Calculated properties

| compound | symmetry | method | result |
|---|---|---|---|
| CaHgTi2O6 (calcium mercury titanium oxide) | Ama2 | r2SCANh | volume 11 Å³/atom |
| Cd2ZnBe7Te10 (cadmium zinc beryllium telluride) | P-4m2 | r2SCAN+rVV10 | formation energy -0.4 eV/atom |
| NaSrLaZn3O6 | P1 | r2SCAN meta-GGA | volume 15 Å³/atom |
| AgBi8Cu7O8Se2S6 | Pm | r2SCAN+rVV10 | formation energy -0.8 eV/atom |